formula, system, functional, remark, mean length of the stretching bonds [Å], Cartesian force constant between the bond's two atoms (along the bond) [eV/Å²], hydrogen-bond length from H to O [Å]
α-cristobalite SiO₂(101) with a single-silanol density of 4.9 nm⁻², "band of the O-H stretch of weakly hydrogen-bonded OH bonded to Si (the highest in wavenumber of 3 such; one mode per cell) at the reacting site after the step Hf-O-H* + HfCl4 → Hf-O-HfCl3* + HCl (earlier: HfCl4 binds at O-H and loses Cl as HCl, then H2O replaces the grafted group's Cl with OH, releasing HCl (three times)), 1.6 nm² surface cell", r2SCAN+rVV10, the product may have lower forms, 0.966, 48.2, 2.58